crystal & symmetry & method & compression modulus [GPa] & experimental value \\
\hline
RuMo₅Cs₃Sb₃Se₃ & Amm2, no. 38 & r2SCAN+rVV10 & 29 & - \\
V₂O₅ & C2/m, no. 12 & r2SCAN+D4 & 73 & V2O5 (Pmmn): bulk modulus 50 GPa \\
Al₆Cu₄P₁₆S & Fd-3m, no. 227 & r2SCAN+rVV10 & 95 & - \\
HoHI2 & P63/mmc & r2SCAN+rVV10 & 28 & - \\
AlIn₂PtPd₄ & Pbam, no. 55 & r2SCAN+rVV10 & 170 & - \\
Ga₉Ir₃Dy₂ & Cmcm, no. 63 & DFT (r2SCAN) & 143 & - \\
RbSr2I5 & I4/mcm & DFT-PBEsol & 15 & - \\
VK₂SbS₅ & Pnma, no. 62 & r2SCAN+rVV10 & 17 & - \\
Al₄Y₄O₁₁ & P1, no. 1 & DFT (r2SCAN) & 186 & - \\
hexagonal Be₃N₂ & - & DFT (r2SCAN) & 223 & - \\
MgRb₃CsF₆ & R-3c, no. 167 & DFT (r2SCAN) & 25 & - \\
inverse trirutile WCr₂O₆ & - & DFT (r2SCAN) & 233 & - \\
Ba2FeCu3As4 & P42/mcm & DFT (r2SCAN) & 63 & - \\
BeCu₇Pt₁₄Lu₆ & P-1, no. 2 & DFT (r2SCAN) & 175 & - \\
Cu₆Mg₄Ba₂Si₃ & R-3m, no. 166 & DFT (r2SCAN) & 42 & - \\
Ti6PdAu & Pm-3 & DFT-PBEsol & 152 & - \\
GeO₅Se & C2/c, no. 15 & DFT (r2SCAN) & 89 & - \\
TiSi9C10 & P-4m2 & r2SCAN+rVV10 & 222 & - \\
TaRu3 & Pm-3m & DFT (r2SCAN) & 299 & - \\
AlGeTe & P3m1, no. 156 & r2SCAN+rVV10 & 32 & - \\
TiSc₂CO₂ & P6₃/mmc, no. 194 & DFT (r2SCAN) & 192 & - \\
ZnMo2O4 & Fd-3m & r2SCAN+U & 170 & - \\
KHf4N5 & R-3m & DFT (r2SCAN) & 179 & - \\
MgP2 & P41212 & DFT (r2SCAN) & 58 & - \\